compound  system  method  remark  result
an adlayer of atomic H on Mo(321)  1.11 nm² cell  optB88-vdW//rev-vdW-DF2  -  mean formation energy per adsorbate (16.2 per nm², against H2(g)) -0.61 eV; mean formation energy per adsorbate (21.6 per nm², against H2(g)) -0.49 eV; mean formation energy per adsorbate (23.4 per nm², against H2(g)) -0.42 eV
layer of adsorbed I atoms on Mo/Si-terminated tetragonal MoSi2(110)  surface cell area 1.25 nm²  RPBE//rev-vdW-DF2  not checked against measurements; the surface itself rearranges  mean formation energy per adsorbate (8.0 per nm², against I2(g)) -0.61 eV
adlayer of atomic Si on Si-terminated C49-TiSi2(021) (axes a < c < b)  surface cell area 1.36 nm²  RPBE//rev-vdW-DF2  not checked against measurements  mean formation energy per adsorbate (0.7 per nm², against SiH4(g) and H2(g)) 0.00 eV; mean formation energy per adsorbate (3.7 per nm², against SiH4(g) and H2(g)) -0.27 eV; mean formation energy per adsorbate (13.3 per nm², against SiH4(g) and H2(g)) 0.03 eV; mean formation energy per adsorbate (15.5 per nm², against SiH4(g) and H2(g)) 0.09 eV
adlayer of tmm on Ru(10-11)  0.93 nm² cell, tmm: trimethylenemethane  RPBE//rev-vdW-DF2  a forced packing, past saturation  mean formation energy per adsorbate (5.4 per nm², against CH4(g) and H2(g)) 5.74 eV